DFT results

cubic SrTiO3 [Pm-3m], (110) surface, ending in half a plane of O over SrTiO by r2SCAN -> tensile surface stress averaged over directions 0.2 N/m
antiperovskite La3InN [Pm-3m], (110) surface, ending in half a plane of La over LaInN by r²SCAN+rVV10 -> tensile surface stress averaged over directions 1.3 N/m
C40 VSi₂(101̄1) slab, terminated by half a layer of Si over Si by r2SCAN -> tensile surface stress averaged over directions 2.5 N/m
Nb4 Ti1(1 1 3) slab [Fmmm, No. 69], terminated by Nb over Nb and Ti by r2SCAN -> tensile surface stress averaged over directions 1.3 N/m
ScRhSi2 [Pnma], (100) surface, ending in Si (out of ScSi) over Sc (out of ScSi), Rh, Si, Si, Rh and ScSi by r2SCAN -> tensile surface stress averaged over directions 1.1 N/m
Ba1 S4 W1(0 1 1) slab [P2₁/c, No. 14], terminated by S over S, Ba, W and S by r²SCAN+rVV10 -> tensile surface stress averaged over directions 0.6 N/m
La1 P1 Pd2 Sb1(1 0 1) slab [P4/nmm, No. 129], terminated by La over PdP by r2SCAN -> tensile surface stress averaged over directions 0.5 N/m
Hf1 Si4 Ti1 Zr4(2 0 1) slab [P4/m, No. 83], terminated by 2 Si over 2 Zr by r2SCAN -> tensile surface stress averaged over directions 1.4 N/m
Mo2 V1 W1(1 0 0) slab [Fm3̄m, No. 225], terminated by half a layer of Mo over VW by r2SCAN -> tensile surface stress averaged over directions 1.7 N/m
Ag2HgGeS4 [I-42m], (101) surface, ending in half a plane of Hg over S by r2SCAN -> tensile surface stress averaged over directions -0.2 N/m
L12 Cu₃Ag(1 1 1) slab [Pm3̄m, No. 221], terminated by Cu₃Ag over Cu₃Ag by r2SCAN -> tensile surface stress averaged over directions 1.3 N/m
Cu2HgSnSe2S2 [C2], (100) surface, ending in half a plane of Cu over SeS by r2SCAN -> tensile surface stress averaged over directions 0.0 N/m